PBEsol predicts that a neutral Ca vacancy in Ca2Ag4Al5 in Fmmm (33-atom cell, from the pure elements) has a formation energy of 2.86 eV. MACE-MPA-0 (machine-learned potential) predicts that a V_N (q = 0) center (site 2 of 4) in AlGa3N2Sb2 in P1 (32-atom cell, chemical potentials of the pure elements) has a formation energy of 1.15 eV. LDA predicts that a V_Ge (q = 0) center (site 1 of 2) in 4H-GeC (Ge-rich limit, 32-atom supercell) (remark: doubtful: it includes the strain energy of another functional's geometry) has a formation energy of 6.72 eV. HSE06 gives a neutral H interstitial in Cu3BiS4 in I-42m (32-atom cell, from the pure elements) (remark: doubtful: it includes the strain energy of another functional's geometry) a formation energy of -0.04 eV.